DFT results

alpha-GaN, Fe–Li defect pair (Fe$_{Ga}$–Li$_{Ga}$), charge 0, spin 5/2, about C1 symmetry, nucleus: Ga with 4 N at 1.93 to 1.96 Å, 3.2 Å from the atom with the most spin by r2SCAN on HSE06 geometries (remark: the ground state is unsure; may be spin-contaminated) => ⁶⁹Ga nuclear quadrupole coupling eQV_zz/h 10.1 MHz, Voronoi atomic spin population ρ 0.020 electrons